Simulation summary

| compound | symmetry | system | theory | result |
|---|---|---|---|---|
| MoSSe | P-3m1 | on the lattice of HfSSe | rev-vdW-DF2 | mean nearest-neighbour distance 2.538 angstrom; average nearest-neighbor distance at the 6-coordinate Mo site 2.563 angstrom |
| monoclinic Rh1 Ru1 | #5 | +1% biaxial strain in the (010) plane, other dimensions held | r²SCAN | mean nearest-neighbour distance 2.672 angstrom; shortest Ru–neighbor distance in the first coordination shell 2.669 angstrom; distance from ruthenium to the furthest atom in its first coordination sphere 2.743 angstrom |
| Br1 Ge2 N1 | - | free-standing 2D crystal, on the lattice of Ge2NI | GGA-PBE | mean nearest-neighbour distance 2.131 angstrom; distance between the outermost atomic planes 6.478 angstrom; average nearest-neighbor distance at the 2-coordinate Br site 2.678 angstrom |
| monoclinic As1 Ga8 P7 | #8 | on the lattice of In8P7As | r²SCAN | mean nearest-neighbour distance 2.555 angstrom; average nearest-neighbor distance at the 4-coordinate Ga site 2.568 angstrom |